Simulation summary

Calculations on Mg4Sn3SiP8 (P3m1) with PET-OMat-S (machine-learned potential) yield a lowest optical phonon at the zone centre (negative if imaginary) of 45.63 cm⁻¹. Calculations on Sc₂InN₃ (Immm, orthorhombic) with PBE yield a lowest optical phonon at the zone centre (negative if imaginary) of 129.3 cm⁻¹, a mean electronic relative permittivity of 9.550 and a long-wavelength refractive index (mean over directions) of 3.090. Calculations on MoC2 (P6222) with PET-MAD-S 1.6 (machine-learned potential) yield a lowest optical phonon at the zone centre (negative if imaginary) of -648.5 cm⁻¹. With PET-OMAD-S (machine-learned potential), we obtain for Al₄P₂BiSb (Pmm2, orthorhombic) a lowest optical phonon at the zone centre (negative if imaginary) of 50.81 cm⁻¹. Calculations on Hg2Zn2TeSe3 (Fmm2) with PET-OMat-S (machine-learned potential) yield a lowest optical phonon at the zone centre (negative if imaginary) of 26.00 cm⁻¹. With SevenNet-l3i5 (machine-learned potential), we obtain for Mg₆SSe₅ (R3, rhombohedral) a lowest optical phonon at the zone centre (negative if imaginary) of 62.21 cm⁻¹. With SevenNet-0 (machine-learned potential), we obtain for HfSiN₂O (Cm, monoclinic) a lowest optical phonon at the zone centre (negative if imaginary) of 124.5 cm⁻¹. With PBEsol, we obtain for NbMnCoAl (F4̄3m, cubic) (ε_biax = -0.5% in the (001) plane) a lowest optical phonon at the zone centre (negative if imaginary) of 221.8 cm⁻¹. With PBEsol, we obtain for Sn₂ScTaO₆ (P4/mmm, tetragonal) a lowest optical phonon at the zone centre (negative if imaginary) of -196.8 cm⁻¹. Calculations on Lu₄S₅O (Cm, monoclinic) with MACE-MPA-0+D3(BJ) (machine-learned potential) yield a lowest optical phonon at the zone centre (negative if imaginary) of 58.04 cm⁻¹. Calculations on Al₃PAsSb (P3m1, trigonal) with PET-OMAD-S (machine-learned potential) yield a lowest optical phonon at the zone centre (negative if imaginary) of 53.82 cm⁻¹. With PBE, we obtain for InAuSb₂ (R3m, rhombohedral) a lowest optical phonon at the zone centre (negative if imaginary) of 23.82 cm⁻¹. With PET-OMat-S (machine-learned potential), we obtain for Os4AlGaO8 (F-43m) a lowest optical phonon at the zone centre (negative if imaginary) of 105.2 cm⁻¹. Calculations on MoSn₂ (P6₂22, hexagonal) with r2SCAN yield a lowest optical phonon at the zone centre (negative if imaginary) of 87.04 cm⁻¹. With PBE, we obtain for HfWS₈ (P422, tetragonal) a lowest optical phonon at the zone centre (negative if imaginary) of 116.3 cm⁻¹. Calculations on AuGaGeSe₄ (I4̄, tetragonal) with PBE yield a lowest optical phonon at the zone centre (negative if imaginary) of 32.05 cm⁻¹. With GFN1-xTB (tight binding), we obtain for InGa₅As₆ (P3m1, trigonal) (under uniaxial strain of -3% in the [0001] direction, other dimensions fixed) a lowest optical phonon at the zone centre (negative if imaginary) of 13.22 cm⁻¹. Calculations on ordered CdSe₀.₅Te₀.₅ (P3m1, trigonal) (ε_biax = +1.5% in the (0001) plane) with PBE yield a lowest optical phonon at the zone centre (negative if imaginary) of 31.35 cm⁻¹. With CHGNet 0.3.0 (machine-learned potential), we obtain for Zr₃WO₈ (P1, triclinic) a lowest optical phonon at the zone centre (negative if imaginary) of 87.19 cm⁻¹. With PET-MAD-S 1.6 (machine-learned potential), we obtain for RbLaAl2Ge2 (Pmm2) a lowest optical phonon at the zone centre (negative if imaginary) of 52.57 cm⁻¹. With PBE, we obtain for LaFe₃Si₂ (P6/mmm, hexagonal) (remark: not the ground state) a lowest optical phonon at the zone centre (negative if imaginary) of 82.72 cm⁻¹. Calculations on Th₂BiN₂ (I4/mmm, tetragonal) with PBEsol yield a lowest optical phonon at the zone centre (negative if imaginary) of 56.29 cm⁻¹. Calculations on Y₂PdInPb₄ (P4/mmm, tetragonal) with PET-OMAD-S (machine-learned potential) yield a lowest optical phonon at the zone centre (negative if imaginary) of 43.82 cm⁻¹. With PET-OMat-S+D3(BJ) (machine-learned potential), we obtain for ZrGeTe (P4/nmm) a lowest optical phonon at the zone centre (negative if imaginary) of 101.2 cm⁻¹. Calculations on CdSTe₄ (Pmn2₁, orthorhombic) with SevenNet-0 (machine-learned potential) (remark: doubtful: it relaxed to a cell whose proportions differ from the given one's by over 8%) yield a lowest optical phonon at the zone centre (negative if imaginary) of -80.31 cm⁻¹. With PBE, we obtain for rock salt HfC (ε_biax = -0.8% in the (001) plane) a lowest optical phonon at the zone centre (negative if imaginary) of 413.9 cm⁻¹. Calculations on FeNi₂ZnAl₂ (Pm, monoclinic) with PET-OMat-S (machine-learned potential) yield a lowest optical phonon at the zone centre (negative if imaginary) of 100.2 cm⁻¹. With PBE, we obtain for CdZnTe2 (P-4m2) (-1% biaxial strain in the (001) plane) a lowest optical phonon at the zone centre (negative if imaginary) of 45.84 cm⁻¹. Calculations on SrMgTi2O6 (Fm-3m) with MACE-MPA-0 (machine-learned potential) yield a lowest optical phonon at the zone centre (negative if imaginary) of -255.7 cm⁻¹. With GFN1-xTB (tight binding), we obtain for B₅AlP₄As₂ (Cm, monoclinic) a lowest optical phonon at the zone centre (negative if imaginary) of 132.0 cm⁻¹. With r2SCAN+rVV10, we obtain for tetragonal BaO₂ a lowest optical phonon at the zone centre (negative if imaginary) of 178.9 cm⁻¹. With PBE, we obtain for AgCuAl₂ (P2/m, monoclinic) (ε_biax = +1.2% in the (001) plane) a lowest optical phonon at the zone centre (negative if imaginary) of 95.49 cm⁻¹.